Computed values

Formula, Space group, Case, Method, Remark, Result
Ag6Sr2Ba, P6/mmm, "neutral barium on the strontium site, vs. pure elements, 27 atoms/cell", PBEsol, -, formation energy -0.02 eV
Cr2Se3, P-31c, "Ni substituting for Cr (site 2 of 3), 1 in 16", SOGGA11, "doubtful: the average over energy may be far from the value at the Fermi level itself, and can even change the other way", spin polarisation near the Fermi level 68.68 %
Pd6CuAl2, Fmmm, -, r2SCAN, -, lattice constant a 4.073 Å; lattice constant b 10.22 Å; lattice constant c 12.20 Å; density 9.886 g/cm³; mean distance to the nearest neighbour 2.543 Å; shortest distance between two atoms 2.520 Å
Zn2Cu4Y3, C2/m, "(1 1 0) surface, 11.6 Å thin film", LDA, -, work function 3.78 eV
Ni6PdFe, P-6m2, -, optB88-vdW, -, density of states within about 0.4 eV of the Fermi level 1.285 states/eV per atom; spin polarisation near the Fermi level -60.71 %; largest spin moment on one atom 2.856 μB
Fe8Mo3W, P3m1, "neutral vacant iron site (site 1 of 4), 36-atom supercell", HSE06, -, density of states within about 0.4 eV of the Fermi level 0.412 states/eV per atom; spin polarisation near the Fermi level 18.77 %; net spin moment of the cell 67.48 μB; largest spin moment on one atom 3.162 μB
NiPt6Co2, Fmmm, "(0 1 0) surface, 11.2 Å thin film", PBEsol, -, work function 5.55 eV
Cu4ScP2, R-3m, "(11-20) surface, 3.9 Å thin film", PBEsol, -, density of states within about 0.2 eV of the Fermi level 0.477 states/eV per atom
AlGaIrCa, R3m, "(11-20) surface, 17.1 Å thin film", PBEsol, -, density of states within about 0.2 eV of the Fermi level 0.533 states/eV per atom
HfSeTe, C2/m, "arsenic-for-selenium substitution, 1/12 substitution", HSE06+D3(BJ), -, density of states within about 0.4 eV of the Fermi level 0.134 states/eV per atom
NbPdCu4, F-43m, "neutral Cu vacancy, 24-atom cell, from the pure elements", PBEsol, -, formation energy 0.96 eV
Sn2CdI6, C2/m, -, r2SCAN+D3(BJ), -, calculated band gap 1.85 eV
NiMnCl6, P-31m, -, LC-ωPBE, -, calculated widest gap near the Fermi level 6.738 eV; calculated gap between filled and empty levels 6.738 eV; largest spin moment on one atom 3.146 μB
WCo2Ni, I4/mmm, -, PBEsol, -, elastic constant C33 416.9 GPa; elastic constant C44 177.2 GPa; Poisson's ratio (Hill average) 0.301; longitudinal speed of sound in a polycrystal 6.008 km/s; transverse speed of sound in a polycrystal 3.204 km/s; elastic Debye temperature 474.6 K
Cu2GaAlTe4, I-4, "Hg substituting for Ga, 1 in 4", r2SCAN, -, lattice constant a 6.035 Å; lattice constant c 12.14 Å; mean distance from the doped site to its 4 nearest neighbours 2.799 Å; change in volume per atom 0.991 %
Al2Ni2Ru3Ti3, Amm2, "(0 1 0) surface, 6.2 Å thin film", HSEsol, -, density of states within about 0.2 eV of the Fermi level 0.518 states/eV per atom
Bi2AcLi2K, P-3m1, "(11-20) surface, 9.8 Å thin film", HSE06, -, calculated smallest direct gap 1.048 eV
Cs3Ag3P2, R-3m, "Cd substituting for Ag, 1 in 12", r2SCAN+D4, doubtful, substitution energy 0.72 eV
Sr2Au2Al, Fdd2, "(100) surface, 8.1 Å film", LDA, doubtful: it includes the strain energy of another functional's geometry, surface energy 1.02 J/m2
Sn4Au3CaBa2, P-4m2, "neutral oxygen interstitial, 30-atom supercell", r2SCAN, -, largest shift of a host atom 1.060 Å
Nb2Ru7Al5, P2/m, -, r2SCAN, -, lattice constant a 6.787 Å; lattice constant b 3.077 Å; lattice constant c 9.515 Å
Pd2TeSe6, P-31m, "(11-20) surface, 13.4 Å film", r2SCAN+D3(BJ)-ATM, -, electron affinity 5.00 eV
ZnHgSSe, P2221, -, HISS, -, calculated smallest direct gap 1.528 eV
nickel disilicide, -, "thin (311)-oriented layer, thickness ≈ 15 Å, Sn substituted for the outermost Si", LDA, -, work function 4.54 eV